DFT results

Formula, Space group, System, Functional, E_vac − E_CBM [eV]
(11-20) Ba2Li2CS surface, P-6m2, thickness t = 6.2 Å, PBEsol, 2.19